First-principles data

interstitial H at the coincidence interface of tetragonal MoSi2(110) with β-Si3N4(0001) (one solute atom per 0.53 nm², matched at 3:1 surface cells, rotated by 29.9°, Si3N4 strained by 3.1% and 2.8%) was studied in PBEsol (remark: the same calculation in r2SCAN missed its lab check; an idealized interface, with no sites tried inside the Si3N4; the fracture surfaces are metastable), where its Rice-Wang embrittlement energy per solute atom, signed negative for embrittlers and positive for cohesion enhancers, solute ending up on the MoSi2 fracture surface equals 0.47 eV.

Within r2SCAN, the (V_O–V_O) defect complex in m-HfO2 (on the O site with 4 Hf neighbours at a mean 2.20 Å and the O site with 3 Hf neighbours at a mean 2.08 Å, net spin 0 μB at charge +2 and 1 μB at charge +1, in a metastable form at charge +2) (remark: the pair isn't bound at some charges; such barriers missed their lab check, and real ones can be far lower) is found to have a Marcus-theory energy barrier to electron capture, initial charge +2 of 0.31 eV.

a non-bridging O bonded to one Si, replaced by F, near the interface of a-SiO2 on single-layer MoS2 (3.4 Å into the amorphous SiO2 from interface 2) was studied in HSE06+D3(BJ) (remark: one site in one model), where its integrated spin density in charge state 0 equals 0.00 μB, its nearest-neighbor distance of the F atom, to Si, charge state 0 equals 1.572 Å and its IAO partial charge on F (charge state 0) equals -0.54 e.

Co on Ga's site in InGaZnO4 [P2/m] (Ga and Zn ordered in rows, charge -1, spin 3/2, about Cs symmetry) was studied in r2SCAN on HSE06 geometries, where its total spin population on the Co atoms equals 2.67 electrons, its total spin population on the Ga atoms equals 0.01 electrons, its total spin population on the In atoms equals 0.01 electrons, its total spin population on the O atoms equals 0.30 electrons and its total spin population on the Zn atoms equals 0.01 electrons.